Simulation summary

crystal & space group & theory & remark & top zone-centre optical mode [cm-1] \\
\hline
ZrTeS2 & P21/m, no. 11 & r2SCAN+rVV10 & without LO-TO splitting & 335 \\
C3H9BF3P & P21/m & r2SCAN+rVV10 & without LO-TO splitting & 3149 \\
TiCrAs & P-62m, no. 189 & r²SCAN & without LO-TO splitting & 323 \\
YZnInTe3 & Pnma, no. 62 & r2SCAN+rVV10 & without LO-TO splitting & 206 \\
HfNBr & Pmmn & r2SCAN+rVV10 & without LO-TO splitting & 690 \\
Pd2AuF8 & C2/m & r²SCAN & without LO-TO splitting & 576 \\
BaTiGeO5 & C2/c, no. 15 & r²SCAN & has imaginary modes; without LO-TO splitting & 841 \\
CuMg2V2O8 & P21/c, no. 14 & r²SCAN & without LO-TO splitting & 931 \\
Ti6C2N & P42/mnm, no. 136 & r²SCAN & without LO-TO splitting & 691 \\
In3(PO4)2 & I-43d, no. 220 & r²SCAN & without LO-TO splitting & 1097 \\
AuAsO4 & I-4, no. 82 & r²SCAN & without LO-TO splitting & 822 \\
InAlF6 & P-31c & r²SCAN & without LO-TO splitting & 719 \\
gadolinium fluorosulfide & P4/nmm, no. 129 & r²SCAN & without LO-TO splitting & 361 \\
Er2(SeO3)3 & P-1 & r²SCAN & without LO-TO splitting & 903 \\
AgZn2GaSe4 & Pm, no. 6 & r²SCAN & without LO-TO splitting & 275 \\
AgCuCdGeSe4 & I-4 & r2SCAN+rVV10 & without LO-TO splitting & 266 \\